DFT results

low-density a-InGaZnO4 (ρ = 5.24 g/cm³), O atom (bonded to 2 In and 1 Zn; 3.39 Å from the defect) at interstitial H (charge -1; as H on metal; nearest metals In at 1.8 Å, In at 1.9 Å, Zn at 2.8 Å, Zn at 3.0 Å and Zn at 3.3 Å) | r2SCAN (remark: such values missed their lab check; a learned potential made the glass; usually not the lowest form at this charge; includes a lasting rearrangement of the glass) | quadrupole coupling C_Q of ¹⁷O: 4.95 MHz | field-gradient asymmetry η: 0.56
Ru_3 cluster on the bare buckled-dimer Si(100) surface in its p(2×2) cell, lowest-energy isomer located, incl. any surface reaction | PBEsol (remark: the same calculation in r2SCAN+rVV10 missed its lab check; an atom lies within the surface; it reacts with the surface, and a lower structure may well be missing) | binding energy per atom against isolated adatoms (positive if bound): 1.66 eV | energy per atom relative to the bulk metal: 0.00 eV | binding energy per atom against free atoms (positive if bound): 7.76 eV
AlN (P63mc), N vacancy at the threading mixed (a+c) dislocation, Burgers vector 1/3⟨11-23⟩, line along [0001], glide plane (1-100), lowest core structure found, one defect per 10.0 Å of line | dielectric-dependent r2SCAN hybrid on r2SCAN geometries (remark: the same calculation in r2SCAN missed its lab check in Si; may not be converged with the cell's size) | binding energy to the dislocation (positive if they attract, charge +1): 2.73 eV
a free-standing (001) film of 6 cation layers cut from monoclinic (P21/c) HfO2, with 1 × (O replaced by 2 F) on each face per 26 Å² cell | r2SCAN+rVV10 (remark: not checked against measurements; the k-mesh can miss a band edge) | ionisation energy (mean of both faces): 7.55 eV | electron affinity (mean of both faces): 3.05 eV | computed band gap (counting any surface states): 4.50 eV
α-cristobalite SiO2(101) with 4.9 single silanols per nm², N atom (in C7H12HfNO2; bonded to 2 C and Hf; accepting an H bond from O) of the adsorbed product of the step O-Hf(C5H5)(NMe2)2* + H2O2 → O-Hf(C5H5)(NMe2)(OOH)* + HNMe2 (earlier: HfCp(NMe2)3 binds at O-H and loses NMe2 as HNMe2), coverage 0.61 per nm² | HSE06 ΔSCF on r2SCAN+rVV10 geometries (remark: its lab check passed, but had no case like this; the product may have lower forms) | core-level N 1s binding energy (from the vacuum level of the adsorbate-free surface, calibrated to one measured line): 403.27 eV
aqueous-phase reaction of H3PO4 with Ti(OH)3(OTiF3) to form TiF3(OP(O)(OH)2) and Ti(OH)4, 1 molar in pure water, molecules treated as undissociated, explicit solvent omitted | DLPNO-CCSD(T)/CBS//B3LYP-D4 plus ωB97M-V/SMD solvation (remark: checked against only a few measurements) | Gibbs energy of reaction at 25 °C: 33.1 kJ/mol
the gas-phase dissociative ionization e⁻ + Mo(NMe2) → Mo⁺ + NMe2 + 2 e⁻ | PBE0-D3(BJ)//ωB97X-D3(BJ) (remark: not checked against measurements) | thermochemical threshold energy at 0 K: 9.31 eV
Zr3O (R-3c) | r2SCAN | lattice constant a (hexagonal axes): 5.656 Å | lattice constant c (hexagonal axes): 15.578 Å